Calculated properties

Compound & Space group & System & Theory & Remark & Result \\
\hline
Sr2MgWO6 & I4/m & (100) surface, 5.5 Å film & HSE06@PBE & - & ionization energy 6.06 eV \\
ordered Al0.25In0.75 & Pm-3m & - & GGA-PBEsol & doubtful & density of states within about 0.4 eV of the Fermi level 0.498 states/eV per atom \\
A15 Ta3Au & Pm-3n & Zn substituting for Au, 12.5% Zn & GGA-PBEsol & - & lattice constant a 5.167 Å; mean distance from the doped site to its 12 nearest neighbours 2.826 Å; change in volume per atom -0.324 % \\
Be2Cd3S4Te & I-4m2 & (100) surface, 5.8 Å film & r2SCAN+D3(BJ) & - & computed smallest direct gap 0.447 eV \\
VMoSeTe3 & P3m1 & Te-site P (P(Te)) (site 1 of 3), 1/12 substitution & r2SCAN+D3(BJ) & - & substitution energy 0.53 eV \\
Cu2ScN2Cl & P-6m2 & - & AM05 & doubtful: it includes the strain energy of another functional's geometry & energy of formation -0.40 eV/atom \\
Pb2SSe & R-3m & (11-20) surface, 8.5 Å film & GGA-PBEsol & - & surface energy 0.36 J/m2 \\
AlBN2 & P3m1 & (11-20)-oriented surface, 7.1 Å slab & GGA-PBE & - & computed band gap 2.06 eV \\
Ag2CuSn & Pmn21 & (100) surface, 9.2 Å film & GGA-PBE & - & density of states within about 0.2 eV of the Fermi level 0.268 states/eV per atom \\
ordered Ga0.2Al0.8Sb & Imm2 & - & rev-vdW-DF2 & doubtful: it includes the strain energy of another functional's geometry & energy of formation -0.17 eV/atom \\
FeSi-type cobalt monosilicide & - & (001)-oriented surface, 8.8 Å slab & MACE-MPA-0 (machine-learned potential) & - & surface energy 1.99 J/m2 \\
A15 niobium-three-tin & - & neutral missing Nb atom (v(Nb)), supercell of 32 atoms, under niobium-rich conditions & r²SCAN & - & defect formation energy 2.07 eV \\